First-principles data

compound; system; method; shortest Co-Co distance within the cluster [Å]; shortest distance to a surface O atom [Å]; net Bader charge on the cluster [e]; net Hirshfeld spin moment on the cluster [μB]; adhesion energy against the free cluster frozen in this shape (positive if bound) [eV]
Co_6/m-ZrO₂(1̄11) (clean surface); lowest-energy 3D or upright configuration; r2SCAN+rVV10; 2.23; 1.91; 0.69; 12.0; 7.48
cobalt cluster containing 5 atoms on alpha-cristobalite SiO₂(101), single silanol density 4.9 per nm²; lowest-energy 3D or upright configuration; r2SCAN+rVV10; 2.26; 2.03; 0.13; 11.0; 1.58